Calculated properties

When Hf3Tl2C2 [P-3m1, #164] is calculated with r²SCAN, the shear modulus μ is 69 GPa and the Young modulus is 175 GPa. We ran r²SCAN on NaPrBiScO6 [Pc, #7] and found that its density ρ is 6.44 g cm⁻³ and its energy above the convex hull of competing phases is 14 meV/atom. When Mg2Pd6B [P-62m, #189] is calculated with r²SCAN, the V/N is 14.2 Å3/atom. We ran r²SCAN on a neutral V_Cd center in ordered Mg0.5Cd0.5Te [Cmmm, #65] (Cd-rich) and found that its defect formation energy is 3.25 eV. When MoAs2Te2 [P3m1, #156] is calculated with optB86b-vdW, the net magnetization is 0.00 μB/atom. We ran r2SCAN+rVV10 on a neutral V_Cu center in Hf5Pt2Cu3In3Pb2 [Cm, #8] and found that its total magnetic moment difference (cell with one vacancy minus perfect cell) is 0.00 Bohr magnetons. We ran HSE06 on Cs3RbTlAl3S8 [C2] and found that its calculated minimum direct energy gap is 3.11 eV and its bandgap calculated with spin–orbit coupling (SOC) is 3.13 eV. We ran r²SCAN on Ti4Ir2Au2Zn [I4/mmm] and found that its formation enthalpy is -0.60 eV/atom. We ran r²SCAN on rock-salt CrC and found that its density ρ is 6.00 g cm⁻³, its energy above the convex hull of competing phases is 103 meV/atom, its crystal binding energy relative to isolated atoms is 5.45 eV/atom and its density of states at the Fermi energy is 0.43 per eV per atom. We ran r2SCAN+rVV10 on PbCd2Br6 [R-3m] and found that its formation enthalpy is -1.02 eV/atom. We ran r²SCAN on a (10-11) slab of CuSe [P63mc, #186] and found that its surface energy is 0.44 J/m². We ran r²SCAN on double perovskite Sr2MgWO6 [I4/m, #87] and found that its density ρ is 6.44 g cm⁻³, its energy above the convex hull of competing phases is -55 meV/atom and its crystal binding energy relative to isolated atoms is 6.05 eV/atom. We ran r²SCAN on the (001) surface of Ru2AlGe2 [I4/mmm] and found that its surface energy is 0.96 J/m². We ran r2SCAN+U on the (111) surface of CuMn2AlO6 [Ibca] (remark: with the H2O split) and found that its adsorption energy of H2O at a cation site is -1.27 eV. When KNb3Mo2O14 [R-3m] is calculated with HSE06, the formation enthalpy is -2.42 eV/atom. When ordered CaTe0.8S0.2 [R-3m, #166] is calculated with r2SCAN+rVV10, the shear modulus μ is 29 GPa and the Young modulus is 72 GPa. We ran r²SCAN on Zr7N8 [R-3m, #166] and found that its net magnetization is 0.00 μB/atom. When CsTmCdTe3 [Cmcm, #63] is calculated with G0W0 from r2SCAN, before the exciton (remark: 4f levels left out), the calculated G0W0 band gap without excitonic effects is 2.89 eV. When BaLaYSnOS [P4/nmm] is calculated with r2SCAN+rVV10, the shear modulus μ is 33 GPa and the Young modulus is 83 GPa. When YFe2B2 [I4/mmm, #139] is calculated with r²SCAN (remark: the magnetic order is undecided), the largest atomic magnetic moment is 1.71 Bohr magnetons, the saturation magnetic polarisation J_s is 0.58 T, the absolute value of the spin polarization at E_F is 3 % and the lowest energy among non-FM spin configurations, referenced to FM is 1 meV per magnetic atom. When Hf10C9 [P-1, #2] is calculated with r²SCAN, the net magnetization is 0.00 μB/atom. We ran a search for surface states (r2SCAN) on In2AlP3 [Imm2] (remark: may differ on a face or cut of like energy) and found that its calculated energy range of the band gap covered by surface states is 0.19 eV, its calculated extent of occupied surface states into the band gap is 0.00 eV and its calculated extension of empty surface states into the gap from the conduction band edge is 0.19 eV. When NaLiO [P4/nmm, #129] is calculated with r²SCAN, the formation enthalpy is -1.59 eV/atom. We ran r²SCAN on a (111) slab of IrCu2Zn [P4/mmm, #123] and found that its work function φ is 4.88 eV. We ran r²SCAN on a (0001) slab of Cu15O8 [R-3m, #166] (slab: large) and found that its r²SCAN ΔE_ads(S) is -0.57 eV. We ran r2SCAN+rVV10 on Na2MnTeO6 [P-31c, #163] and found that its net magnetization is 0.00 μB/atom. We ran r2SCAN+rVV10 on ScThO3 [Pnma, #62] and found that its net magnetization is 0.19 μB/atom. When ordered Zr2Si2AsSe0.5S0.5 [Amm2, #38] is calculated with r²SCAN, the formation enthalpy is -0.94 eV/atom. We ran r²SCAN on KBa7MgAl12SbO24 [R3m] and found that its V/N is 19.6 Å3/atom. When MnCo2Rh6 [P-31m] is calculated with r²SCAN, the V/N is 13.2 Å3/atom. We ran derived from HSE06+D3, and from a hydrogen-like model (on r2SCAN's band mass), and from the study of a defect (r2SCAN, against HSE06's band edges) on a F_O center in rhombohedral NaNbO3 [R3c, #161] and found that its formation energy of the ionized donor at the CBM is 1.01 eV. When Hf3Pt2CuInSn2 [P3m1] is calculated with r²SCAN, the calculated VBM–CBM gap is 0.62 eV.